Ir₂Sc₃Mg in P4/mmm, No. 123
functional: HSEsol
DOS near E_F (about ±0.4 eV): 0.312 states/eV per atom

TiTa₂C₃ in Pmmm, No. 47
functional: PBEsol
DOS near E_F (about ±0.4 eV): 0.310 states/eV per atom

Al₃V₂ in P4/m, No. 83, substitutional In impurity at the Al site (next to 6 Al and 6 V), 1 in 18
functional: LDA
DOS near E_F (about ±0.4 eV): 0.749 states/eV per atom

BiRh₄Sr₂Sb₃ in C222, No. 21, substitutional Sn impurity at the Sb site (5-fold site), 1 in 9
functional: HSE06
DOS near E_F (about ±0.4 eV): 0.465 states/eV per atom

Zr₅Sb₃Se in P6₃/mcm, No. 193, neutral Se interstitial, 36-atom cell
functional: PBEsol
DOS near E_F (about ±0.4 eV): 0.571 states/eV per atom

WAl12 in Im-3
functional: AM05
DOS near E_F (about ±0.4 eV): 0.334 states/eV per atom

AlHf₄C₂Te in P6̄m2, No. 187, neutral missing Hf atom (site 1 of 2), 32-atom cell
functional: revTPSS
DOS near E_F (about ±0.4 eV): 0.318 states/eV per atom

Ti2TaMoSi4 in Pmm2
functional: r²SCAN
DOS near E_F (about ±0.4 eV): 0.483 states/eV per atom

TaWMoSe6 in Cm, neutral Se vacancy (site 1 of 6), 27-atom cell
functional: r²SCAN
DOS near E_F (about ±0.4 eV): 0.382 states/eV per atom

IrMn₂Si in F4̄3m, No. 216
functional: PBEsol
DOS near E_F (about ±0.4 eV): 0.649 states/eV per atom
spin polarization near the Fermi level: 82.35 %
max. atomic spin moment m_s: 2.849 Bohr magnetons

ZnPd₄Sr₂Si₃ in P4̄m2, No. 115
functional: TM
DOS near E_F (about ±0.4 eV): 0.524 states/eV per atom

TiTa3Nb2C3 in P3m1, neutral Nb-on-Ta antisite (site 3 of 3), 36-atom cell
functional: LDA
DOS near E_F (about ±0.4 eV): 0.557 states/eV per atom

RhPtGe in F-43m, neutral Rh-on-Ge antisite, 24-atom cell
functional: r²SCAN
DOS near E_F (about ±0.4 eV): 0.532 states/eV per atom

InPd₂Sb in P2₁/c, No. 14
functional: r²SCAN+SOC
DOS near E_F (about ±0.4 eV): 0.287 states/eV per atom

δ′-dititanium nitride, substitutional vanadium impurity at the Ti site, 5% V
functional: r²SCAN
DOS near E_F (about ±0.4 eV): 0.478 states/eV per atom

CoFe₇ in Pmmm, No. 47, neutral missing Co atom, 32-atom cell
functional: r²SCAN+rVV10
DOS near E_F (about ±0.4 eV): 0.636 states/eV per atom
spin polarization near the Fermi level: -56.61 %
total spin moment m_s of the cell: 80.2 Bohr magnetons
max. atomic spin moment m_s: 2.958 Bohr magnetons

Al₄ZnNi₂Ti in I4/mmm, No. 139, substitutional Sc impurity at the Ti site, 1 in 4
functional: PBEsol
remark: doubtful: it relaxed to a cell whose proportions differ from the given one's by over 8%
DOS near E_F (about ±0.4 eV): 0.439 states/eV per atom

D019 Ti3In in P63/mmc, Co substituting for Ti, 1 in 18
functional: rVV10
DOS near E_F (about ±0.4 eV): 1.258 states/eV per atom
spin polarization near the Fermi level: 0.31 %
total spin moment m_s of the cell: 2.171 Bohr magnetons
max. atomic spin moment m_s: 1.279 Bohr magnetons

AuLa₂Sb₄ in P4̄m2, No. 115
functional: revTPSS
DOS near E_F (about ±0.4 eV): 0.449 states/eV per atom

V2Co3NiSi6 in R3m, neutral Co vacancy (site 3 of 3), 36-atom cell
functional: PBEsol
DOS near E_F (about ±0.4 eV): 0.486 states/eV per atom

Ba2IrPt3Ge4 in P-4m2
functional: HSE06
DOS near E_F (about ±0.4 eV): 0.436 states/eV per atom

purple plague (AuAl2) in Fm-3m, Ag substituting for Au, 1 in 8
functional: WC
DOS near E_F (about ±0.4 eV): 0.294 states/eV per atom

B2 Mo₀.₅W₀.₅
functional: r²SCAN
DOS near E_F (about ±0.4 eV): 0.482 states/eV per atom

Fe₄Mn₃ in Fmm2, No. 42, substitutional Co impurity at the Mn site (next to 2 Fe and 6 Mn), 16.7% Co
functional: r²SCAN
remark: doubtful
DOS near E_F (about ±0.4 eV): 0.731 states/eV per atom
spin polarization near the Fermi level: 10.83 %
total spin moment m_s of the cell: 26 Bohr magnetons
max. atomic spin moment m_s: 2.960 Bohr magnetons